Calculated properties

alpha-GaN, N-on-Ga antisite (N_Ga), charge -2, spin 1, about C1 symmetry, nucleus: Ga with 4 N at 1.91 to 1.95 Å, 4.51 Å from the atom with the most spin by DD-PBE0 on HSE06 geometries (remark: the state is in doubt; the ground state is unsure; the isotropic part lacks core polarization) => isotropic hyperfine parameter a(⁶⁹Ga) 8.10 MHz, ⁶⁹Ga anisotropic hyperfine parameter b (A∥ = a + 2b) 0.75 MHz